Q: What does r²SCAN+rVV10 give for monoclinic Li$_2$CaPr$_2$B$_3$ON$_3$Te$_4$ (space group No. 5)?
A: The formation energy is -1.64 eV/atom.

Task: estimate the r2SCAN result for rhombohedral V$_{12}$Ni$_8$GeSi$_3$ (space group No. 166).
Answer: maximum on-site magnetic moment 1.26 Bohr magnetons, magnetization 0.79 T, absolute value of the spin polarization at E$_F$ 7 % and min(E$_{non}$-FM) − E$_{FM}$ 16 meV per magnetic atom